{"compound": "zirconium nickel sulfide (ZrNi3S3)", "space_group": "R-3, #148", "system": "Pd-for-Ni substitution, 1 in every 12 substituted", "method": "r2SCAN meta-GGA", "remark": "doubtful: it includes the strain energy of another functional's geometry", "substitutional energy [eV]": 0.6}